First-principles data

When an additional S atom in a-TiSi (mean over cells) is calculated with DFT (r2SCAN) (remark: not checked against measurements; a site's energy may be too low, if the glass itself settled; a most stable site has a host atom moved to another place, and a lower one may have been missed; one hop may have a higher saddle; an unconverged hop may be higher; a learned potential made the glass), the ΔE_ZPE for the activation energy of diffusion is -0.01 eV. When an additional Cl atom in a-Ru70Ta30 (mean over cells) is calculated with DFT (r2SCAN) (remark: not checked against measurements; a most stable site has a host atom moved to another place, and a lower one may have been missed; an unconverged hop may be higher; a learned potential made the glass), the ΔE_ZPE for the activation energy of diffusion is -0.01 eV.